Calculations on the Ti-decorated Σ13 [001](510) symmetrical tilt boundary in fcc copper (replacing Cu, 1.02 solute atoms per nm²) with LDA + Landauer transport (remark: the same calculation in r2SCAN missed its lab check on pure metals' clean boundaries; what a magnetic solute adds depends strongly on the functional; the functionals differ on the solute's moment; may not be converged; its magnetic state is unsure) yield a specific resistance added to the clean boundary's of 0.137 fΩ m², a specific resistance of 0.246 fΩ m², a mean electron reflection probability of 21.8 % and a Landauer conductance per area of 0.8863 ×10¹⁵ S/m². Calculations on interstitial O at the asymmetric 86° grain boundary (8 -9 1 5)/(4 -3 -1 -15) in hcp Ru (site ranked 105 of 143 from the most stable by a learned potential, 0.97 solute atoms per nm²) with r2SCAN + Landauer transport (remark: this method missed its lab check on pure metals' clean boundaries) yield a specific resistance added to the clean boundary's of 0.049 fΩ m², a specific resistance of 0.863 fΩ m², a mean electron reflection probability (incident from the (8 -9 1 5) grain) of 55.7 %, a mean electron reflection probability (incident from the (4 -3 -1 -15) grain) of 61.4 % and a Landauer conductance per area of 0.6792 ×10¹⁵ S/m². Calculations on Si substituting for Al at the Σ3 (111)[1-10] symmetric tilt grain boundary in CsCl-type RuAl (3.24 solute atoms per nm²) with r2SCAN + Landauer transport (remark: this method missed its lab check on pure metals' clean boundaries; the solute hardly binds there; the solute's site lies off the boundary plane; may not be converged) yield a specific resistance added to the clean boundary's of -0.1 fΩ m², a specific resistance of 1.40 fΩ m², a mean electron reflection probability of 66.0 % and a Landauer conductance per area of 0.4715 ×10¹⁵ S/m². Calculations on C at the Σ9 (114)[11̄0] symmetric tilt grain boundary in bcc Mo (interstitially segregated, 2.37 solute atoms per square nanometre) with PBEsol + Landauer transport (remark: the same calculation in r2SCAN missed its lab check on pure metals' clean boundaries) yield a specific resistance added to the clean boundary's of 0.079 fΩ m², a specific resistance of 0.921 fΩ m², a mean electron reflection probability of 53.8 % and a Landauer conductance per area of 0.5849 ×10¹⁵ S/m². With PBEsol with spin–orbit coupling + Landauer transport, we obtain for Mo at the Σ11 (113)[1-10] symmetric tilt grain boundary in fcc Ir (substituting for Ir, 1.17 solute atoms per nm²) (remark: the same calculation in r2SCAN missed its lab check on pure metals' clean boundaries; the solute hardly binds there; the solute's site lies off the boundary plane; may not be converged) a specific resistance added to the clean boundary's of 0.061 fΩ m², a specific resistance of 0.389 fΩ m², a mean electron reflection probability of 43.0 % and a Landauer conductance per area of 1.105 ×10¹⁵ S/m². With LAK + Landauer transport, we obtain for a CsCl-type NiAl bicrystal with Al-for-Ni substitution at its Σ5 (210)[001] symmetric tilt boundary (number of solute atoms per unit GB area = 2.73 nm⁻²) (remark: the same calculation in r2SCAN missed its lab check on pure metals' clean boundaries; may not be converged) a specific resistance added to the clean boundary's of 0.168 fΩ m², a specific resistance of 1.02 fΩ m², a mean electron reflection probability of 50.8 % and a Landauer conductance per area of 0.4990 ×10¹⁵ S/m². With PBEsol + Landauer transport, we obtain for Ta substituting for Si at the (011) twin boundary in C54 TiSi2 (0.88 solute atoms per nm², with a the shortest axis and c the longest) (remark: the same calculation in r2SCAN missed its lab check on pure metals' clean boundaries; may not be converged) a specific resistance added to the clean boundary's of 0.292 fΩ m², a specific resistance of 1.08 fΩ m², a mean electron reflection probability of 39.7 % and a Landauer conductance per area of 0.3689 ×10¹⁵ S/m². With r2SCAN + Landauer transport, we obtain for Si substituting for Al at the Σ11 (113)[1-10] symmetric tilt grain boundary in L12 Al3Sc (number of solute atoms per unit GB area = 0.9 nm⁻²) (remark: this method missed its lab check on pure metals' clean boundaries; may not be converged) a specific resistance added to the clean boundary's of -0.020 fΩ m², a specific resistance of 1.72 fΩ m², a mean electron reflection probability of 49.6 % and a Landauer conductance per area of 0.2881 ×10¹⁵ S/m². Calculations on S at the Σ5 (210)[001] symmetric tilt grain boundary in fcc Rh (interstitial, 3.1 solute atoms per nm²) with r2SCAN + Landauer transport (remark: this method missed its lab check on pure metals' clean boundaries; the solute changed the boundary's structure; may not be converged) yield a specific resistance added to the clean boundary's of 0.132 fΩ m², a specific resistance of 0.441 fΩ m², a mean electron reflection probability of 50.9 % and a Landauer conductance per area of 1.155 ×10¹⁵ S/m². Calculations on P at the grain boundary of a Σ7 (321)[1̄11] symmetric tilt bicrystal of bcc W (interstitially segregated, 1.06 solute atoms per square nanometre) with PBEsol + Landauer transport (remark: the same calculation in r2SCAN missed its lab check on pure metals' clean boundaries; may not be converged) yield a specific resistance added to the clean boundary's of 0.090 fΩ m², a specific resistance of 1.19 fΩ m², a mean electron reflection probability of 52.1 % and a Landauer conductance per area of 0.4377 ×10¹⁵ S/m². Calculations on Zn substituting for Si at the (112)[1-10] symmetric tilt grain boundary in C11b MoSi2 (2.44 solute atoms per nm²) with r2SCAN + Landauer transport (remark: this method missed its lab check on pure metals' clean boundaries; may not be converged; sensitive to the cell, as the crystal has few channels) yield a specific resistance added to the clean boundary's of 31.9 fΩ m², a specific resistance of 46.8 fΩ m², a mean electron reflection probability of 85.9 % and a Landauer conductance per area of 0.01835 ×10¹⁵ S/m². Calculations on Mg replacing Si at a (110) twin boundary in NiSi (MnP-type) (number of solute atoms per unit GB area = 2.94 nm⁻²) with PBEsol + Landauer transport (remark: the same calculation in r2SCAN missed its lab check on pure metals' clean boundaries; may not be converged) yield a specific resistance added to the clean boundary's of 0.42 fΩ m², a specific resistance of 1.56 fΩ m², a mean electron reflection probability of 49.1 % and a Landauer conductance per area of 0.3138 ×10¹⁵ S/m².